Calculations on a C atom (bonded to 3 H and Si; one of 3 alike) of intact adsorbed SiMe3(OMe) on clean (-111)-oriented monoclinic ZrO2 surface (adsorbate coverage of 0.75 per nm²) with r²SCAN ΔSCF on r²SCAN+rVV10 geometries (remark: not checked against measurements; at best metastable, as a reacted form is lower) yield a C 1s CLS relative to the C bound to 3 H and Si in gas-phase SiMe3(OMe) of 0.26 eV, an initial-state part of the C 1s shift (relative to C bonded to 3 H and Si in gaseous SiMe3(OMe)) of 1.11 eV and a final-state (screening) part of the C 1s shift (relative to C bonded to 3 H and Si in gaseous SiMe3(OMe)) of -0.85 eV.
Calculations on the reaction 5 Ti(CH3)2Cp2(g) + 13 SiH4(g) → Ti5Si3(s) + 10 cyclo[CH(SiH3)CHCHCHCH](g) + 5 C2H4(g) + 16 H2(g) with r²SCAN+rVV10//rev-vdW-DF2 (remark: this method missed its lab check, putting depositions too far uphill) yield an electronic energy change of the reaction, ΔE of 9.83 eV, a Gibbs free energy change at 200 °C for gaseous reactants and products each at 1 bar of -0.01 eV, a Gibbs free energy change at 300 °C for gaseous reactants and products each at 1 bar of -1.79 eV and a Gibbs free energy change at 400 °C for gaseous reactants and products each at 1 bar of -3.60 eV.
Calculations on an Os_Ti center in antiferrodistortive strontium titanium oxide (charge -1, spin 1/2, about C4h symmetry, nucleus: Os with 6 O at 1.99 to 2.02 Å, part of the defect and with the most spin) with r²SCAN on HSE06 geometries (remark: some of the distortion may be the host's own) yield a spin density integrated over the atom's Voronoi cell of 0.730 electrons.
With harmonic transition-state theory on r²SCAN+rVV10//rev-vdW-DF2, we obtain for CH2NH2* dissociation to CH2* and NH2* on the mixed Ni/Si termination of NiSi(010) (b < a < c setting) (remark: the same calculation in rev-vdW-DF2 missed its lab check on barriers) a log10(k1/s⁻¹), forward step, T = 200 °C of 1.6, a log10(k1/s⁻¹), forward step, T = 300 °C of 3.8, a log10(k1/s⁻¹), forward step, T = 400 °C of 5.4 and a log10 of the reverse reaction rate per site in s⁻¹ at unit coverages and 300 °C of -1.8.
With hybrid DFT (HSE06), we obtain for Hf_Si-Si_N in β-trisilicon tetranitride (space group P63/m, no. 176) (minimum-energy configuration at every charge state) (remark: the pair may not be bound; not checked against measurements) a charge-state transition level (0/1-) referenced to the VBM of 3.37 eV, a pressure coefficient of ε(0/-1) − EV of 0 meV/GPa and a pressure coefficient of the (0/-1) transition level relative to the conduction band, as depth below the CBM of 14 meV/GPa.
With PBEsol on HSE06 geometries, we obtain for Sc_Ga-V_N in gallium mononitride (charge +2, spin 1/2, about Cs symmetry, nucleus: Ga with 4 N at 1.93 to 2.00 Å, 5.52 Å from the atom with the most spin, mean of 2 alike) an e²qQ/h for ⁶⁹Ga of 14.9 MHz and a spin density integrated over the atom's Voronoi cell of 0.005 electrons.
Calculations on vacancy-mediated Fe diffusion in tungsten silicide (space group I4/mmm, no. 139) (substitutional on the W site, paired with V_W) with RPBE on r²SCAN geometries (remark: not checked against measurements; may not be converged with the cell's size) yield an impurity–vacancy binding energy (positive if attractive) of 0.14 eV.
Calculations on the etch step (*Si)2(*SiH)SiF + HF(g) + H2O(g) → (*Si)(*SiH)SiF2 + *SiH + H2O(g) (HF breaking the Si-Si back bond, with H2O as the proton's relay; doped with As; As in place of a subsurface Si, two bonds from the site) on H/Si(100)-(2×1) with H-Si-Si-H dimers (supercell cross-section 1.18 nm²) with HSE06-D3(BJ)//r²SCAN+rVV10 (remark: not checked against measurements; a state is metallic, and so sensitive to the k-mesh; for very heavy doping, and the dopant's effect is uncertain by about 0.1 eV; its electronic state is in doubt) yield a ΣE(isolated products) − ΣE(isolated reactants) of -0.52 eV, an E(adsorbed products) − E(separated reactants) of -0.90 eV and a desorption energy E_des of the volatile product of 0.38 eV.
With harmonic transition-state theory on rev-vdW-DF2, we obtain for the reaction Ir(EtCp)(chd)* + O* → Ir(cyclo[CH2CHCHCHCHCH])(EtCp)* + OH* on Ir(111) (chd: 1,3-cyclohexadiene) (remark: this method missed its lab check on barriers; an adsorbate's ring lies on the surface, and has nearly left its metal) a log10 of the reverse reaction rate per site in s⁻¹ at unit coverages and 300 °C of -17.0.
With DD-PBE0 on HSE06 geometries, we obtain for B_Si-F_i in 4H-carborundum (4H polytype, charge -1, spin 1/2, on the quasi-cubic site of Si, about C1 symmetry, nucleus: Si with 4 C at 1.83 to 1.91 Å, 1.83 Å from the atom with the most spin) (remark: this charge is never the stable one) a spin density integrated over the atom's Voronoi cell of 0.010 electrons.
Calculations on the etch step (*O)3SiF + HF(g) + NH3(g) → (*O)2SiF2 + *OH + NH3(g) (HF breaking the Si-O back bond, with NH3 as the proton's relay) on (101) face of α-cristobalite SiO2 carrying 4.9 NH2 per nm² (supercell cross-section 1.63 nm²) with RPBE//r²SCAN+rVV10 (remark: r2SCAN+rVV10 missed its lab check on barriers; a better way to the gas may need less; the surface is metastable, as it has a lower form) yield an overall Ea (max. rise from any state to a later one, incl. desorption) of 1.19 eV.
With r²SCAN ΔSCF on r²SCAN+rVV10 geometries, we obtain for an S atom (in SH; bonded to H, and to Hf of the surface; accepting 2 H bonds from O) of reacted H2S (split into SH (on Hf) and H (on O)) on HfO2(-111) (monoclinic, hydroxylated, 2.3 terminal OH + 2.3 bridging OH + 2.3 H2O per nm²) (adsorbate coverage of 0.76 per nm²) (remark: not checked against measurements; other products may be lower) a ΔEB(S 2p3/2) relative to S bound to 2 H in H2S(g) of -3.87 eV, a S 2p3/2 initial-state shift vs. S bound to 2 H in H2S(g) of -1.53 eV and a final-state contribution to the S 2p3/2 core-level shift relative to S bonded to 2 H in gas-phase H2S of -2.34 eV.
With r²SCAN on r²SCAN+rVV10 geometries, we obtain for a surface Ta atom (bonded to 10 Ta, and to N and 2 F of the adsorbate; 0.2 Å above the adsorbate-free surface's top heavy atom) beside reacted NF3 (split into N (on Ta) and 3 × F (on Ta)) on bare Ta(110) surface (adsorbate coverage of 0.81 per nm²) (remark: other products may be lower) a Bader charge on Ta in the ground state of 0.91 e and a QTAIM charge of Ta in the presence of the core hole, including the hole's charge of 0.34 e.
With LAK on r²SCAN geometries, we obtain for an O atom (bonded to 1 In and 2 Ga; 3.84 Å from the defect) at an O vacancy holding one H (charge -1; as H on metal; the missing O was bonded to 2 In and 1 Ga; nearest metals Ga at 1.9 Å, In at 2.3 Å, In at 2.5 Å, In at 3.6 Å and Ga at 3.7 Å) in a-InGaO (In:Ga = 1:1) (remark: such values missed their lab check; a learned potential made the glass; it may ionize in a larger cell; metals trap two of the electrons, and in HSE06 such forms are almost never as stable as charge +1) a ¹⁷O quadrupolar coupling constant C_Q of 4.18 MHz.
Calculations on a C_i center in ordered Ga0.75Al0.25P (space group P-43m, no. 215) (ordered alloy, chemical potentials referenced to the elemental phases) with rev-vdW-DF2 with HSE06 band edges (remark: a lower state may be missing; not checked against measurements) yield a formation energy with the Fermi level at midgap of 4.58 eV and a most stable charge state with the Fermi level at midgap of 0.00 e.
Calculations on an ordered monolayer of the amine C12H27N (R-NH2 → RNH2*, R = dodecyl) on bare Nb(110) with r²SCAN+rVV10 on rev-vdW-DF2 geometries (remark: not checked against measurements; a small difference, which magnifies errors) yield a reaction energy ΔEr per molecule inserted into the monolayer (from 3.72 to 4.34 molecules/nm², negative if downhill) of -1.3 eV and a reaction energy ΔEr per molecule inserted into the monolayer (from 4.34 to 5.21 molecules/nm², negative if downhill) of -1.7 eV.